Calculated properties

- PtICl₃ [C2/m]: r²SCAN+rVV10 effective electron mass in the b direction 0.39 m0, electron m* at 21° relative to [101] 0.77 m0, electron m* at 6° relative to [10−1] 0.85 m0
- FrEuPS₄ [P2₁/m]: r²SCAN+rVV10 effective electron mass in the b direction 0.58 m0, electron effective mass at 3° from the c axis 0.63 m0, conduction-band effective mass 3° off the bc-plane normal 0.79 m0
- KEuMo₂O₈ (potassium europium molybdenum oxide) [P-1]: DFT (r2SCAN) a-axis electron effective mass 18 m0
- Na4Ce3PmS8 [R-3m]: DFT (r2SCAN) me* in the ab plane 2.3 m0, electron mass parallel to the c-axis 1.5 m0
- K2Tl3InCl6 [C2/m]: r²SCAN+rVV10 effective electron mass in the b direction 0.31 m0, electron mass parallel to the c-axis 0.37 m0, electron effective mass perpendicular to the bc plane 1.4 m0
- C₁₄H₁₀CoN₈O₂ [C2/m]: r²SCAN+rVV10 electron m* at 21° relative to [101] 10 m0, effective electron mass in the b direction 36 m0
- Cd₂(SeO₄)(OH)₂ [C2/c]: DFT (r2SCAN) effective electron mass in the b direction 0.36 m0, electron effective mass perpendicular to the ab plane 0.38 m0, a-axis electron effective mass 0.40 m0
- K₂CuNbS₄ (potassium copper niobium sulfide) [Fddd]: r²SCAN+rVV10 a-axis electron effective mass 1.4 m0, effective electron mass in the b direction 1.5 m0, electron mass parallel to the c-axis 4.1 m0
- BaMnH₉ (barium manganese hydride) [P6₃/mmc]: DFT (r2SCAN) me* in the ab plane 2.6 m0, electron mass parallel to the c-axis 0.69 m0
- Ba₃Hf₂ZrO₉ (barium hafnium zirconium oxide) [P-3m1]: DFT (r2SCAN) me* in the ab plane 0.54 m0, electron mass parallel to the c-axis 0.55 m0
- C₈H₂₀I₄N₂O₂Pb [C2/c]: r²SCAN+rVV10 effective electron mass in the b direction 0.28 m0, a-axis electron effective mass 0.29 m0
- SrCrF₅ (strontium chromium fluoride) [C2/c]: r²SCAN+U electron mass parallel to the c-axis 0.75 m0, effective electron mass in the b direction 14 m0